Calculated properties

[DD-PBE0 on HSE06 geometries] w-AlN, zinc substituting for aluminum neighboring yttrium substituting for aluminum, charge +1, spin 1, about C1 symmetry, nucleus: Al with 4 N at 1.87 to 1.91 Å, 4.34 Å from the atom with the most spin (remark: the isotropic part lacks core polarization): ²⁷Al isotropic hyperfine coupling constant = -12.2 MHz, ²⁷Al anisotropic hyperfine constant b (A∥ = a + 2b) = 0.58 MHz
[PBEsol on HSE06 geometries] theta-Al2O3 (C2/m, monoclinic), hafnium substituting for aluminum, charge 0, spin 1/2, on the Al site with 6 O at a mean 1.93 Å, about Cs symmetry, nucleus: Al with 6 O at 1.81 to 1.99 Å, 3.05 Å from the atom with the most spin, mean of 2 alike (remark: the isotropic part lacks core polarization): ²⁷Al isotropic hyperfine coupling constant = 82.9 MHz, ²⁷Al anisotropic hyperfine constant b (A∥ = a + 2b) = 1.56 MHz